Computed values

Compound	Case	Functional	Remark	0 K thermochemical threshold energy [eV]
the gas-phase dissociative electron attachment e⁻ + Ti(iPr)(OMe)3 → Ti(iPr)(OMe)2⁻ + OCH3	-	B2GP-PLYP-D3(BJ)//ωB97X-D3(BJ)	not checked against measurements; a ground state's spin is unsure	4.51
gas-phase dissociative electron attachment e⁻ + As(tBu)Cl2 → As(tBu)Cl⁻ + Cl	-	B2GP-PLYP-D3(BJ)//ωB97X-D3(BJ)	not checked against measurements	2.00
gas-phase dissociative ionization e⁻ + nBuSH → CH2CH2SH⁺ (rearranged) + C2H5 + 2 e⁻	parent molecule: 1-butanethiol	CCSD(T)//ωB97X-D3(BJ)	not checked against measurements	10.42
gas-phase ion-pair formation e⁻ + BH2(OMe) → BH2⁺ + OCH3⁻ + e⁻	-	PBE0-D3(BJ)//ωB97X-D3(BJ)	not checked against measurements	12.85
the gas-phase dissociative electron attachment e⁻ + Si(O)H → SiH⁻ + O	-	PBE0-D3(BJ)//ωB97X-D3(BJ)	not checked against measurements	4.55
gas-phase ion-pair formation e⁻ + Si(O)MeCl → SiOCl⁻ + CH3⁺ + e⁻	-	r2SCAN-D4//ωB97X-D3(BJ)	not checked against measurements	10.61
gas-phase dissociative ionization e⁻ + Me2O → CH2OMe⁺ + H + 2 e⁻	parent molecule: dimethyl ether	B2GP-PLYP-D3(BJ)//ωB97X-D3(BJ)	this method's mean absolute error is over its lab check's limit	10.93
loss of Br⁻ from SiBrI on gas-phase electron attachment to leave neutral SiI	-	r2SCAN-D4//ωB97X-D3(BJ)	not checked against measurements	0.31
gas-phase dissociative electron attachment e⁻ + GaMe2I → GaMe2⁻ + I	-	PBE0-D3(BJ)//ωB97X-D3(BJ)	not checked against measurements	2.56
gas-phase dissociative ionization e⁻ + ZrCpMe2 → ZrCpMe + CH3⁺ + 2 e⁻	-	ωB97M-V//ωB97X-D3(BJ)	not checked against measurements	12.79
gas-phase electron-impact dissociative ionization e + WHF<sub>4</sub> → WHF<sub>3</sub>⁺ + F + 2e	-	r2SCAN-D4//ωB97X-D3(BJ)	not checked against measurements	13.58
gas-phase dissociative ionization e⁻ + SiMe3(NC4H8) → SiMe2(NC4H8) + CH3⁺ + 2 e⁻	ligand: pyrrolidino	PBE0-D3(BJ)//ωB97X-D3(BJ)	not checked against measurements	13.70
formation of the P(SH)<sub>2</sub>⁺/SH⁻ ion pair in electron collisions with free P(SH)<sub>3</sub> molecules	-	CCSD(T)//ωB97X-D3(BJ)	not checked against measurements	7.69
gas-phase dissociative ionization e⁻ + GaHMe → GaH + CH3⁺ + 2 e⁻	-	CCSD(T)//ωB97X-D3(BJ)	not checked against measurements	11.22
the gas-phase ion-pair formation e⁻ + CHClBrI → CClBrI⁺ + H⁻ + e⁻	-	PBE0-D3(BJ)//ωB97X-D3(BJ)	not checked against measurements	10.91
gas-phase dissociative ionization e⁻ + SnMe3(CH2Ph) → SnMe2(CH2Ph) + CH3⁺ + 2 e⁻	-	PBE0-D3(BJ)//ωB97X-D3(BJ)	not checked against measurements	12.82
SiF<sub>3</sub>⁻ formation by electron attachment to gas-phase SiHF<sub>3</sub> with loss of a neutral hydrogen atom	-	B2GP-PLYP-D3(BJ)//ωB97X-D3(BJ)	not checked against measurements	1.87
gas-phase dissociative electron attachment e⁻ + SH(NMe2) → S(NMe2) + H⁻	-	B2GP-PLYP-D3(BJ)//ωB97X-D3(BJ)	not checked against measurements	2.29
gas-phase ion-pair dissociation e⁻ + SnH<sub>2</sub>(NH<sub>3</sub>) → SnH(NH<sub>3</sub>)⁺ + H⁻ + e⁻	-	CCSD(T)//ωB97X-D3(BJ)	not checked against measurements	8.15
gas-phase dissociative electron attachment e⁻ + GeH2(tBu) → GeH2 + tBu⁻	-	r2SCAN-D4//ωB97X-D3(BJ)	not checked against measurements	2.00
gas-phase dissociative ionization e⁻ + CuCp(OH2) → CuCp⁺ + H2O + 2 e⁻	-	r2SCAN-D4//ωB97X-D3(BJ)	not checked against measurements	8.37
gas-phase dissociative ionization e⁻ + Ru(C2Me2)(CO)4 → Ru(C2Me2)(CO)3⁺ + CO + 2 e⁻	C2Me2: 2-butyne	PBE0-D3(BJ)//ωB97X-D3(BJ)	not checked against measurements	8.30
the gas-phase dissociative ionization e⁻ + LaHEt2 → LaHEt⁺ + C2H5 + 2 e⁻	-	r2SCAN-D4//ωB97X-D3(BJ)	not checked against measurements	7.58
gas-phase dissociative electron attachment e⁻ + Ru(acac)(CO)2 → Ru(CO)2⁻ + acac	acac: acetylacetonato	r2SCAN-D4//ωB97X-D3(BJ)	not checked against measurements	2.94